Cu5As2 (Ibam)
functional: r2SCAN
width of the hyperbolic range of photon energy: 0.00 eV
chroma C*: 7
lightness L*: 76
redness a*: -3
yellowness b*: -6
least plasma energy over polarisations: 4.65 eV

Na2Au3Sn5 (Cmc21, no. 36)
functional: r2SCAN
phonon-limited resistivity at 300 K along the best direction: 33.40 μΩ cm

distorted infinite-layer CaFeO2
functional: r2SCAN
free path beyond which half of the heat is carried at 300 K by the Boltzmann equation in r2SCAN: 19.0 nm
share of the heat-carrying phonons' scattering that is by four-phonon collisions at 300 K by the Boltzmann equation in r2SCAN: 8.0 %

TiTa4W3 (Pmmm, no. 47), pair: Ti W
functional: a learned potential, in random cells that it relaxed and DFT didn't
ordering energy by a learned potential, in cells that it relaxed and DFT didn't: -1 meV per atom